When a (10-10)-oriented surface of Ga3 Ge2 Sc3 Zn1 [P-62m] (17.6 Å thick layer) is calculated with HSE06 hybrid DFT, the density of states within about 0.2 eV of the Fermi level is 0.337 states/eV per atom. When a (0001)-oriented surface of Co3 Fe2 [R-3m] (12.1 Å thick layer) is calculated with DFT (PBEsol) (remark: doubtful), the magnetocrystalline anisotropy (positive for an easy axis) is 0.008 meV/atom and the magnetocrystalline anisotropy per area of the film (positive for an easy axis) is 0.151 mJ/m². We ran vdW-DF3-opt2 on a neutral lithium interstitial in Ba1 Ga4 O8 Sr1 [P-31m] (relative to the pure elements, supercell of 42 atoms) (remark: doubtful: it includes the strain energy of another functional's geometry) and found that its formation energy is 0.23 eV. When V2NbTa2C5 [R3m] is calculated with HSE06 hybrid DFT, the density of states within about 0.4 eV of the Fermi level is 0.347 states/eV per atom. When Am1 Cl3 [P63/m] is calculated with OFR2 (remark: doubtful), the calculated band gap is 0.00 eV. When Ge1 Mn1 Pr1 [P4/nmm] is calculated with PBEsol+SOC, the net magnetic moment is 1.37 μB per atom. When a (110) film of Zr2NbAg (about 7 Å thick, with Au for the outermost Ag) is calculated with HSE06 hybrid DFT, the calculated band gap is 0.00 eV. When Al1 B2 Ni2 [P2/m] is calculated with r2SCAN meta-GGA, the lattice constant a is 2.957 Å, the lattice constant b is 2.819 Å, the lattice constant c is 5.674 Å, the density is 6.035 g/cm³, the mean distance to the nearest neighbour is 2.012 Å and the mean distance from Ni to its 6 nearest neighbours is 2.166 Å. When Mo2 Nb1 Pt8 V1 [Fmmm] is calculated with DFT-LDA (remark: doubtful: it includes the strain energy of another functional's geometry), the energy of mixing from NbMoPt4 and VMoPt4 in the Pmmm structure is -0.795 meV/atom. When a (1 0 0)-oriented surface of Mn1 Sb2 Sr1 [P4/nmm] (8.7 Å thick layer) is calculated with HSE06 hybrid DFT (remark: not the ground state; doubtful: it includes the strain energy of another functional's geometry), the surface energy is 0.90 J/m². We ran HISS on a (1 0 0)-oriented surface of TlSe-type In0.5Ga0.5Se (4.1 Å thick layer) and found that its calculated smallest direct gap is 0.517 eV. When ordered Mg0.5Zn0.5Te [Pna21] is calculated with r2SCAN+D3(BJ)+SOC (remark: doubtful: it includes the strain energy of another functional's geometry), the formation energy is -0.76 eV per atom. We ran DFT-LDA on Al1 Ir2 Zn1 [P4/mmm] and found that its density of states within about 0.4 eV of the Fermi level is 0.339 states/eV per atom. We ran r2SCAN meta-GGA on a (1 0 0)-oriented surface of As1 Sr1 [Immm] (11.4 Å thick layer) and found that its electron affinity is 2.83 eV. We ran HSE12s on substitutional sulfur on the selenium site (site 2 of 3) in Ni1 Se6 V2 [C2/m] (1 of 18 replaced) and found that its density of states within about 0.4 eV of the Fermi level is 0.152 states/eV per atom. When Cd2 Cl6 Mg1 [C2/m] is calculated with DFT-LDA (remark: doubtful: it includes the strain energy of another functional's geometry), the formation energy is -1.51 eV per atom. We ran HSE06 hybrid DFT on a (0 0 1)-oriented surface of Cr1 S3 Th1 [Pnma] (11.7 Å thick layer) (remark: not the ground state; doubtful) and found that its electron affinity is 3.74 eV. We ran r2SCAN meta-GGA on a neutral indium-on-tellurium antisite defect in In2 Te1 [P-3m1] (calculated in a cell of 54 atoms) and found that its density of states within about 0.4 eV of the Fermi level is 0.284 states/eV per atom. When a (1 1 0)-oriented surface of As1 U1 [Pm-3m] (14.6 Å thick layer) is calculated with HSEsol (remark: doubtful: it includes the strain energy of another functional's geometry), the surface energy is 0.97 J/m². We ran HSE06 hybrid DFT on substitutional zinc on the manganese site in Cs2 F5 Mn1 [P4/mmm] (1 of 4 replaced) (remark: not the ground state) and found that its calculated widest gap near the Fermi level is 3.228 eV, its calculated gap between filled and empty levels is 3.228 eV, its net spin moment of the cell is 11 μB and its largest spin moment on one atom is 3.441 μB. We ran SOGGA on a (10-10)-oriented surface of Ga3 Hf3 Ni1 Rh2 [P-62m] (18.4 Å thick layer) (remark: doubtful: it includes the strain energy of another functional's geometry) and found that its surface energy is 2.42 J/m². When a neutral oxygen vacancy defect in Ba1 Ir1 O6 Sb1 [P312] (relative to the pure elements, supercell of 27 atoms) is calculated with MACE-MPA-0+D3(BJ) (machine-learned potential), the formation energy is 3.25 eV. When a neutral tungsten vacancy defect (site 2 of 3) in ordered W0.75Mo0.25 [C2/m] (32-atom supercell, Mo-rich conditions) is calculated with DFT-LDA (remark: doubtful: it includes the strain energy of another functional's geometry), the formation energy is 3.61 eV. We ran r2SCAN meta-GGA on Al3 Ga2 Zn3 [R-3m] and found that its density of states within about 0.4 eV of the Fermi level is 0.300 states/eV per atom, its elastic constant C12 is 53.68 GPa, its shear modulus (Hill average) is 19.15 GPa, its Young's modulus (Hill average) is 52.86 GPa, its Poisson's ratio (Hill average) is 0.381 and its longitudinal speed of sound in a polycrystal is 4.253 km/s.